Simulation summary

## amorphous phase of InGaZnO$_4$ (3 K/ps quench), O atom (bonded to 2 In and 1 Ga; 3.78 Å from the defect) at an O vacancy (charge 0; the missing O was bonded to 1 Ga and 3 Zn; nearest metals Ga at 1.6 Å, Zn at 1.8 Å, Zn at 1.8 Å, Zn at 3.1 Å and Ga at 3.4 Å)
r2SCAN results
remark: not checked against measurements; a learned potential made the glass; with the core hole its sign may differ
initial-state ΔBE(O 1s) vs. the O mean in the defect-free film: 0.19 eV
initial-state O 1s core-level binding energy shift relative to the same atom in the defect-free structure: -0.06 eV